Calculated properties

Q: What does r2SCAN+D3(BJ) give for cubic F₆NaRb₂Rh(110) in No. 225 (slab thickness = 9.0 Å)?
A: The ionization potential (IP) is 5.43 eV.

Task: estimate the GGA-PBEsol result for a neutral Al vacancy in HfIrCoAl in F-43m (32-atom cell, from the pure elements).
Answer: defect formation energy 3.38 eV

Task: estimate the r²SCAN result for tetragonal Mg₂Sn₅(101) in No. 127 (slab thickness = 7.7 Å).
Answer: mean nearest-neighbor separation 2.980 Å, film thickness t from the outermost nuclear positions 7.327 Å and smallest interatomic separation 2.862 Å

Q: What does r²SCAN give for tetragonal In₂Pd₃Zn(101) in No. 123 (slab thickness = 12.0 Å)?
A: The mean nearest-neighbor separation is 2.657 Å, the film thickness t from the outermost nuclear positions is 11.19 Å and the smallest interatomic separation is 2.515 Å.

Task: estimate the SevenNet-l3i5 (machine-learned potential) result for a Pt substitutional on Ag in tetragonal AgAl₂Sc₂ in No. 127 (1-in-6 replacement).
Answer: substitution energy -2.03 eV

Task: estimate the rVV10 result for a freestanding sheet of hexagonal FI₂La in No. 194 (4-layer stack).
Answer: electron affinity 3.94 eV

Q: What does PET-OMat-S (machine-learned potential) give for trigonal LaPd₂Sb₂Zr in No. 164?
A: The GH is 36.65 GPa, the aggregate Young's modulus Y (VRH) is 97.05 GPa, the second-order elastic constant C11 is 173.1 GPa, the second-order elastic constant C12 is 78.68 GPa, the second-order elastic constant C13 is 65.19 GPa and the second-order elastic constant C33 is 100.8 GPa.

Task: estimate the GGA-PBEsol result for orthorhombic ordered YTe₀.₂₅S₀.₇₅ in No. 65.
Answer: mean atomic volume 22.3 Å³/atom

Task: estimate the GGA-PBEsol result for tetragonal Co₈Ta in No. 139.
Answer: density of states N(E) averaged over approximately EF ± 0.4 eV 1.168 states/eV per atom, spin polarization near the Fermi level -52.24 % and maximum local spin moment 1.381 μ_B

Q: What does r²SCAN give for a Na substitutional on Ti (6-fold site) in hexagonal OTi in No. 189 (1-in-18 replacement) (remark: doubtful)?
A: The substitution energy is 1.81 eV.

Q: What does r²SCAN give for an As substitutional on N (next to 3 In and 1 Sc) in trigonal AlIn₃N₆Sc₂ in No. 157 (1-in-18 replacement)?
A: The lattice constant a is 6.091 Å, the lattice parameter c is 5.514 Å, the doped-site bond distance d_avg, averaged over the 4 nearest neighbours is 2.483 Å and the ΔV/V (per-atom volumes) is 3.498 %.

Task: estimate the GGA-PBEsol result for rhombohedral Cu₃MnZnZr in No. 160.
Answer: density of states N(E) averaged over approximately EF ± 0.4 eV 0.836 states/eV per atom, spin polarization near the Fermi level -57.28 %, maximum local spin moment 3.451 μ_B, MCA energy (positive for easy-axis anisotropy) 0.003 meV/atom, magnetocrystalline anisotropy energy per unit volume (positive values favor an easy axis) 0.041 MJ/m³ and orbital magnetic moment of the most magnetic element 0.022 μ_B

Q: What does r2SCAN-L give for a thin (10-11)-oriented layer of OSr (t ≈ 15 Å, outermost O atoms replaced with S)?
A: The electron affinity is 5.09 eV.

Q: What does r²SCAN give for orthorhombic CdK₂Sn in No. 63?
A: The lattice constant a is 10.93 Å, the cell length b is 8.589 Å and the lattice parameter c is 6.447 Å.

Q: What does r²SCAN give for a P substitutional on N (3-fold site) in h-N₃W₂ (1-in-24 replacement) (remark: doubtful: it includes the strain energy of another functional's geometry)?
A: The substitution energy is -0.08 eV.

Q: What does DD-r2SCANH give for orthorhombic ordered SrIn₁.₅Ga₀.₅S₄ in No. 16?
A: The E_onset (α = 10 μm⁻¹) is 4.623 eV, the reflectance at 589 nm is 14.94 %, the refractive index at 589 nm is 2.260, the extinction coefficient k at 589 nm is 0.000, the refractive index at 193 nm is 2.632 and the extinction coefficient k at 193 nm is 1.299.